First-principles data

At the r2SCAN level, substitutional F at the O site in low-density amorphous InGaZnO4 (ρ = 5.53 g/cm³) (on O site, pre-defect bond distances 1.98 Å to Zn and 2.15/2.40/2.40 Å to In) (remark: a learned potential made the glass; not checked against measurements; one site in one model) shows a Fermi level, counted upwards from the conduction band minimum, at which the ion takes two electrons and parts into a neutral O vacancy and a distant ion (charge +1) of 0.62 eV.